Simulation summary

| crystal | space group | system | method | remark | result |
|---|---|---|---|---|---|
| Zn3SeS2 | Cc | interstitial Se | r2SCAN with HSE06 band edges | - | transition level above valence band (+2/+1) 0.27 eV; transition level below conduction band (+2/+1) 2.71 eV; transition level above valence band (+1/0) 0.69 eV; transition level below conduction band (+1/0) 2.29 eV; transition level above valence band (0/-2) 2.97 eV; transition level below conduction band (0/-2) 0.02 eV |
| calcium pyrotantalate | C2/m | Ni atom occupying a Ta lattice site | HSE | further charges may be stable | transition level above valence band (-2/-3) 4.78 eV; transition level below conduction band (-2/-3) 1.47 eV |
| Mg2HfO4 | C2/m | Mg-on-Hf antisite | r2SCAN with HSE06 band edges | further charges may be stable | transition level above valence band (-1/-2) 2.06 eV; transition level below conduction band (-1/-2) 3.42 eV |
| α-quartz SiO2 | P3221 | Al on Si's site | DD-RSH-CAM | further charges may be stable | transition level above valence band (+2/0) 1.61 eV; transition level below conduction band (+2/0) 9.33 eV; transition level above valence band (0/-1) 3.59 eV; transition level below conduction band (0/-1) 7.36 eV |
| RbBS3 | P2_1/c | As atom occupying a S lattice site, site 4e at 0.43 0.68 0.67 | HSE | - | transition level above valence band (+1/0) 0.88 eV; transition level below conduction band (+1/0) 2.59 eV; transition level above valence band (0/-1) 1.45 eV; transition level below conduction band (0/-1) 2.02 eV |
| fischesserite (Ag3AuSe2) | - | Cd atom occupying an Ag lattice site | HSE | - | transition level above valence band (+1/0) 0.89 eV; transition level below conduction band (+1/0) 0.00 eV |
| Sr6Sc2Al4O15 | C2 | Li atom occupying a Sr lattice site, site 4c at 0.17 0.53 0.5 | r2SCAN with HSE06 band edges | - | transition level above valence band (0/-1) 1.32 eV; transition level below conduction band (0/-1) 4.45 eV |
| M'-YTaO4 | P2/c | O vacancy, site 4g at 0.27 0.44 0.99 | DD-RSH-CAM | - | transition level above valence band (-1/-2) 6.13 eV; transition level below conduction band (-1/-2) 0.80 eV |